DFT results

Crystal  Space group  Case  Method  Remark  Result  lab value
Hf3GeO8  P-4m2  -  LDA  -  theoretical Eg 1.24 eV  -
cubic Co3 Fe5  Im-3m  +1.6% biaxial strain in the (001) plane  LDA  -  theoretical Eg 0.00 eV  -
Zr2O3S  Pmm2  on the lattice of Zr2O3Se  PBE  -  ⟨dNN⟩ 2.120 Å; mean distance between the sulfur site and the 4 closest atoms 2.763 Å  -
Sr2RuNbO6  P4/mbm  -  PBEsol  -  density 6.226 g cm⁻³; ⟨dNN⟩ 2.084 Å; unit-cell edge length a 5.597 Å; unit cell dimension c 7.921 Å  -
monoclinic Hf1 Pt1 Se4  P2/m  +1.6% biaxial strain in the (100) plane, other dimensions held  PBE+D3(BJ)  -  E_strained − E_unstrained 4.341 meV atom⁻¹; average in-plane stress (tensile positive) 2.052 GPa  -
pyrite-type OsS2  Pa-3  -  r²SCAN  doubtful: the gap is so narrow that the bands may be crossed or inverted  theoretical Eg 0.14 eV  optical gap = 2.0 eV (pyrite, polycrystal)
monoclinic Hf3 N4 Ti1  P2_1/m  +1.2% biaxial strain in the (100) plane  PBEsol  -  unit-cell edge length a 6.206 Å; lattice parameter b 3.177 Å; unit cell dimension c 8.980 Å; density 11.99 g cm⁻³; ⟨dNN⟩ 2.195 Å; minimum first-shell distance around Ti 2.156 Å  -
In2Ni2Ga2O9  Pbam  -  r²SCAN  -  largest on-site spin moment 1.090 μB  -
monoclinic Rh1 Si1  P2_1/c  -1.5% biaxial strain in the (100) plane, other dimensions held  PBE  -  average in-plane stress (tensile positive) -7.777 GPa  -
trigonal C1 Sn1  P3m1  -  PET-OMat-S (machine-learned potential)  without LO-TO splitting  highest-frequency Γ mode without LO–TO splitting 811 cm^-1  -
2H-GaSb  -  -  PET-OMAD-S+D3(BJ) (machine-learned potential)  -  atomic volume 27.4 Å3/atom  -
monoclinic Ba1 Eu2 Li4 Pb8  C2/m  -  PBE+U  -  unit-cell edge length a 18.75 Å; lattice parameter b 7.060 Å; unit cell dimension c 6.804 Å; interaxial angle β in the conventional cell 99.60 degrees  -
Tl2ClBr  P4mm  -  AM05  doubtful  orientationally averaged effective hole mass (harmonic average) 0.452 m₀  -
GaAlN2  P3m1  +2% biaxial strain in the (11-20) plane  PBE  -  theoretical smallest direct gap 2.226 eV  -
wurtzite MgTe  -  +1.5% biaxial strain in the (10-10) plane  PBEsol  -  lowest optical-branch frequency at the BZ center (negative for an imaginary mode) 36.77 cm^-1; mean high-frequency relative permittivity 5.579  -
trigonal La1 O3 Y1  P3m1  +1.5% uniaxial strain along [0001]  PBEsol  doubtful  orientationally averaged effective hole mass (harmonic average) 1.114 m₀  -